DFT results

We ran r2SCAN+rVV10 on rhombohedral KSnBr₃ [R3̄] and found that its magnetic moment is 0.00 μB per atom.
We ran r2SCAN+rVV10 on hexagonal Y₂Al₂I [P6₃/mmc] and found that its magnetic moment is 0.00 μB per atom.
We ran r2SCAN+D4 on YPtAs [P63/mmc] and found that its magnetic moment is 0.00 μB per atom.
We ran r2SCAN+rVV10 on orthorhombic KSbCl₄ [Cmc2₁] and found that its magnetic moment is 0.00 μB per atom.
When trigonal SrCe₂N₃ [P3̄m1] is calculated with r2SCAN (remark: the magnetic order is undecided), the magnetic moment is 0.16 μB per atom.
We ran r2SCAN on K2PdBr2F2 [Cmmm] and found that its magnetic moment is 0.00 μB per atom.
We ran HSE06+D3 on orthorhombic InTeCl [Pnma] and found that its magnetic moment is 0.00 μB per atom.
When tetragonal Nb₅Pd₄P₄ [I4/m] is calculated with r2SCAN, the magnetic moment is 0.00 μB per atom.
When NaLiWO4 [Cmcm] is calculated with r2SCAN, the magnetic moment is 0.00 μB per atom.
We ran r2SCAN+rVV10 on Ti3Te4 [C2/m] (remark: the magnetic order is undecided) and found that its magnetic moment is 0.05 μB per atom.
We ran r2SCAN+rVV10 on CsIBrF [P4mm] and found that its magnetic moment is 0.00 μB per atom.
We ran r2SCAN on double perovskite LiBa₂OsO₆ and found that its magnetic moment is 0.10 μB per atom.
When orthorhombic LaAu₃In₃Sn [Pmm2] is calculated with r2SCAN, the magnetic moment is 0.00 μB per atom.
When half-Heusler ZrRhSb is calculated with r2SCAN+rVV10, the magnetic moment is 0.00 μB per atom.
When orthorhombic SrPbLaF₇ [Imm2] is calculated with r2SCAN, the magnetic moment is 0.00 μB per atom.
We ran r2SCAN on orthorhombic Cs₂CuAuS₄ [Amm2] and found that its magnetic moment is 0.00 μB per atom.